First-principles data

TiGeO4 (010) surface [Cmmm, No. 65], slab thickness = 9.6 Å
functional: PBEsol
calculated band gap: 0.74 eV

D022 NbPd3 [I4/mmm], (100) surface, 7.9 Å film
functional: PBEsol
calculated band gap: 0.00 eV